B4O5F2 [Pna21] by r2SCAN meta-GGA -> cell volume per atom 8.5 Å³ per atom